First-principles data

According to r2SCAN+rVV10, Ca₅Sn₄O₁₃ in the Ruddlesden-Popper structure (stress-free, space group Cmc21) (remark: not checked against measurements) has an ECoN(Sn) of 6, a largest deviation of Sn from its ideal lattice site of 0.15 Å and a largest deviation of O from its ideal lattice site of 0.70 Å.